First-principles data

The reaction O-H* + Ti(NMe2)4 → O-Ti(NMe2)3* + HNMe2 (Ti(NMe2)4 = tetrakis(dimethylamido)titanium) on amorphous Al2O3 surface with an OH density of 7.2 nm⁻² (1.11 nm² of surface per supercell) was studied in optB88-vdW//r2SCAN+rVV10 (remark: not checked against measurements; one patch of a glass that a learned potential made; other bonds change too; the gaseous product is hardly bound there; the slab has a lower form), where its ΔEr for forming the adsorbed products from the non-interacting reactants equals -1.60 eV.

Within RPBE//rev-vdW-DF2, NH2* → NH* + H* on Al/Ir-terminated IrAl(110) (remark: not checked against measurements) is found to have a ΔE of reaction with adsorbates at infinite separation of -0.09 eV.